Simulation summary

* m-hafnia, (C<sub>O</sub> + S<sub>O</sub>) complex: PBE0 (remark: C_O–S_O(+6) may not be converged; the host may rearrange around C_O(+6); C_O(+6) may not be converged; a level of C_O–S_O may be missing) E<sub>b</sub> for C<sub>O</sub><sup>+6</sup> + S<sub>O</sub><sup>0</sup> ⇌ (C<sub>O</sub>–S<sub>O</sub>)<sup>+6</sup> (positive if bound) 1.70 eV
* monoclinic zirconium dioxide, (Ti<sub>Zr</sub> + Va<sub>Zr</sub>) complex: PBE0 (remark: the host may rearrange around Ti_Zr–v_Zr(0); Ti_Zr–v_Zr can rearrange into a lower defect; the host may rearrange around v_Zr(0); v_Zr can rearrange into a lower defect) E<sub>b</sub> for Ti<sub>Zr</sub><sup>0</sup> + Va<sub>Zr</sub><sup>0</sup> ⇌ (Ti<sub>Zr</sub>–Va<sub>Zr</sub>)<sup>0</sup> (positive if bound) 0.44 eV
* alpha-Al2O3 (R-3c), Hf on Al's site next to a vacancy of O: HSE06 hybrid DFT (remark: some electrons of Hf_Al(-2) may be the host's own) E<sub>b</sub> for E<sub>F</sub> at the CBM (positive if bound) 3.34 eV
* α-quartz silicon dioxide, (As<sub>Si</sub> + Hf<sub>Si</sub>) complex: PBE0 E<sub>b</sub> for As<sub>Si</sub><sup>+1</sup> + Hf<sub>Si</sub><sup>0</sup> ⇌ (As<sub>Si</sub>–Hf<sub>Si</sub>)<sup>+1</sup> (positive if bound) 0.21 eV
* monoclinic ordered Hf<sub>0.5</sub>Zr<sub>0.5</sub>O<sub>2</sub> (Pc), (Sr<sub>Hf</sub> + Ti<sub>Hf</sub>) complex, long-range-ordered alloy: HSE06 hybrid DFT (remark: the host may rearrange around Sr_Hf–Ti_Hf(+1); a lower state of Sr_Hf–Ti_Hf(+1) may be missing; the host may rearrange around Sr_Hf(+2); the host may rearrange around Ti_Hf(+2)) E<sub>b</sub> for Fermi level at the host's own trapped hole's level (positive if bound) 0.18 eV